Computed values

| Crystal | Symmetry | Case | Theory | Remark | Result |
|---|---|---|---|---|---|
| Fe2Mn5Ni3 | C2/m | on the lattice of Fe2Pt5Ni3 | PBEsol | doubtful | density of states within about 0.2 eV of the Fermi level 1.437 states/eV per atom; spin polarisation near the Fermi level 0.31 % |
| RuZrNbN2 | R3m | - | LDA | - | density of states within about 0.2 eV of the Fermi level 0.568 states/eV per atom |
| Ti5Rh4Al | P4/mmm | - | AM05+SOC | - | density of states within about 0.2 eV of the Fermi level 1.201 states/eV per atom |
| Pt2Al3 intermetallic | P-3m1 | [0001] axis strained uniaxially by +1.2% | WC | - | density of states within about 0.2 eV of the Fermi level 0.171 states/eV per atom |
| Ti5Mo4 intermetallic | P-3m1 | (10-10)-plane biaxial strain: -1.2% | HSE06 | - | density of states within about 0.2 eV of the Fermi level 0.749 states/eV per atom; energy relative to the unstrained cell 3.796 meV/atom; mean in-plane stress, positive in tension -3.235 GPa |
| As2 O1 Sc2 Tl2 | I4/mmm | with the lattice vectors of K2Sc2As2O | r²SCAN+rVV10 | - | density of states within about 0.2 eV of the Fermi level 0.125 states/eV per atom |
| ZrTe (zirconium telluride) | P6_3/mmc | with the lattice vectors of TiTe | HSE06 | - | density of states within about 0.2 eV of the Fermi level 0.359 states/eV per atom; mean Fermi velocity 3.307 10⁵ m/s |
| AgCu5 intermetallic | P-62m | - | PBEsol | - | density of states within about 0.2 eV of the Fermi level 0.313 states/eV per atom |